amorphous In-Ga oxide (In:Ga = 1:5), O atom (neighbours Ga at 1.96 Å (which has 4 O), Ga at 1.97 Å (4 O), In at 2.18 Å (5 O), In at 2.38 Å (6 O); 2.25 Å from the defect) at an O vacancy (charge +2; the missing O was bonded to 1 In and 2 Ga; nearest metals Ga at 2.1 Å, In at 2.3 Å, Ga at 3.1 Å, Ga at 3.5 Å and In at 3.6 Å), 1 eV broadening, energy scale calibrated to ZnO's measured peak by LAK with a full core hole on r2SCAN geometries (remark: such values missed their lab check; a learned potential made the glass) -> O K-edge onset energy (σ = 0.25 Mb) 532.59 eV, center of mass of the O K-edge XAS spectrum between 528 and 548 eV 538.32 eV, photon energy of the 1st of 4 absorption maxima at the oxygen K edge 533.9 eV, position of the 2nd of 4 oxygen K-edge absorption peaks 536.8 eV, O K-edge XAS peak energy E_peak (3rd of 4) 540.7 eV, 4th peak energy in O K-XANES (of 4 peaks) 544.8 eV
amorphous indium gallium zinc oxide with an atomic ratio of In:Ga:Zn = 2:1:3, O atom (of a hydroxyl; neighbours Zn at 1.98 Å (which has 4 O), In at 2.17 Å (6 O), Zn at 2.19 Å (5 O); H at 1.013 Å; 1.01 Å from the defect) at interstitial H (charge +1; as a hydroxyl; nearest metals Zn at 2.4 Å, Zn at 2.5 Å, In at 2.5 Å, Ga at 2.7 Å and In at 2.7 Å), spectrum broadened by 1 eV, photon energies calibrated using the experimental ZnO peak by r2SCAN with a full core hole (remark: such values missed their lab check; a learned potential made the glass; includes a lasting rearrangement of the glass) -> O K-edge onset energy (σ = 0.25 Mb) 533.21 eV, center of mass of the O K-edge XAS spectrum between 528 and 548 eV 539.70 eV, photon energy of the 1st of 3 absorption maxima at the oxygen K edge 534.7 eV, position of the 2nd of 3 oxygen K-edge absorption peaks 537.7 eV, O K-edge XAS peak energy E_peak (3rd of 3) 540.6 eV
amorphous indium gallium zinc oxide with an atomic ratio of In:Ga:Zn = 1:4:1, O atom (neighbours Ga at 1.89 Å (which has 4 O), Ga at 1.93 Å (4 O), Ga at 1.93 Å (4 O)), no defects, quench #1, broadening = 1 eV, energy calibrated to expt. ZnO peak by LAK with a full core hole on r2SCAN geometries (remark: such values missed their lab check; a learned potential made the glass) -> O K-edge onset energy (σ = 0.25 Mb) 532.96 eV, center of mass of the O K-edge XAS spectrum between 528 and 548 eV 538.26 eV, E_peak of the O K-edge absorption (single peak) 534.9 eV
amorphous gallium-zinc oxide (1:2 Ga:Zn), O atom (neighbours Ga at 1.85 Å (which has 4 O), Ga at 1.92 Å (4 O), Zn at 1.96 Å (4 O); 2.76 Å from the defect) at an O vacancy (charge 0; the missing O was bonded to 2 Ga and 1 Zn; nearest metals Zn at 1.5 Å, Ga at 1.9 Å, Ga at 2.4 Å, Zn at 3.2 Å and Zn at 3.4 Å), spectrum broadened by 1 eV, photon energies calibrated using the experimental ZnO peak by LAK with a full core hole on r2SCAN geometries (remark: such values missed their lab check; a learned potential made the glass) -> O K-edge onset energy (σ = 0.25 Mb) 532.21 eV, center of mass of the O K-edge XAS spectrum between 528 and 548 eV 538.52 eV, photon energy of the 1st of 3 absorption maxima at the oxygen K edge 534.2 eV, position of the 2nd of 3 oxygen K-edge absorption peaks 537.0 eV, O K-edge XAS peak energy E_peak (3rd of 3) 542.1 eV